According to r2SCAN+rVV10, OsTeS (Pbca) has a volume of 18.7 Å3/atom. At the HSEsol level, Zn2ZrTiN4 (Pc) shows a computed lowest direct bandgap of 2.82 eV, a computed E_gap with SO coupling of 2.66 eV, a volumetric mass density of 6.05 g/cm³ and an E_hull (compound itself excluded from the hull) of 24 meV per atom. According to r2SCAN+D4, Ge2Si5H2 (Pm) has a formation energy from the elements of 0.04 eV/atom. According to r2SCAN+rVV10, HgS3 (C2) has a volume of 23.6 Å3/atom. At the DFT (PBEsol) level, TiTaAl2 (I4/mmm) shows a bulk modulus of 145 GPa. According to rev-vdW-DF2, CaAl2S4 (R-3m) has a formation energy from the elements of -1.41 eV/atom. According to DFT (r2SCAN), a Sc3WRe5(101) slab (Imma) has a specific surface energy of 2.79 J m-2. According to DFT (r2SCAN), CsGdF4 (P21/m) (remark: the magnetic order is undecided) has a site magnetic moment (max.) of 6.84 μ_B, a spontaneous magnetization of 0.00 T and an E(lowest non-FM order) − E(FM) of 0.0 meV per magnetic atom. At the DFT (r2SCAN) level, Na4LiCu5O6F2 (P21/m) (remark: the magnetic order is undecided) shows a site magnetic moment (max.) of 0.60 μ_B, a spontaneous magnetization of 0.11 T, a Fermi-level spin polarization magnitude of 82 % and an E(lowest non-FM order) − E(FM) of 0.0 meV per magnetic atom. At the DFT (r2SCAN) level, Rb2HfO3 (Cmcm) shows a formation energy from the elements of -2.70 eV/atom. At the DFT (r2SCAN) level, Mg2Co12Ni8AlB6 (F-43m) shows a modulus of rigidity (G) of 106 GPa and a Young's modulus of 271 GPa. According to r2SCANh, K15N16HO16F32 (Cm) has a formation energy from the elements of -1.39 eV/atom. According to r2SCAN+U, BaSrCoUO6 (P42/n) has a modulus of rigidity (G) of 49 GPa and a Young's modulus of 129 GPa. At the DFT (r2SCAN) level, a Cu6Se3S(011) slab (Cmm2) shows a specific surface energy of 0.46 J m-2. According to r2SCAN+rVV10, LiBaMgGaSiN4 (I41/a) has a net magnetization of 0.00 μ_B/atom. At the DFT (r2SCAN) level, Cu2MgGeTe4 (I-4) shows a volume of 28.5 Å3/atom. At the DFT (r2SCAN) level, neutral V_{Ni} in ScTi3Ni3Pt9 (P4/mmm) (Ni-rich conditions) shows an E_f of 1.13 eV. At the r2SCAN+rVV10 level, V3Te4 (C2/m) shows a formation energy from the elements of -0.60 eV/atom. According to DFT (r2SCAN), Li7Ba6Cu3MgGe4Si2S24 (P2) has a bulk modulus of 45 GPa. At the DFT (r2SCAN) level, LiMg2AlTe4 (I-42m) shows a computed energy band gap of 3.01 eV. At the DFT (r2SCAN) level, CaZn2N2 (P-3m1) shows a formation energy from the elements of -0.55 eV/atom. According to DFT (r2SCAN), InAl(BO3)2 (R-3) has a volume of 9.1 Å3/atom. At the r2SCANh level, SrZn15SeS15 (Pmc21) shows a computed lowest direct bandgap of 3.24 eV, a volumetric mass density of 4.11 g/cm³ and an E_hull (compound itself excluded from the hull) of 27 meV per atom. At the DFT (r2SCAN) level, a MoB(210) slab (Pnma) (slab: large) shows a r²SCAN ΔE_ads(F) of -0.65 eV.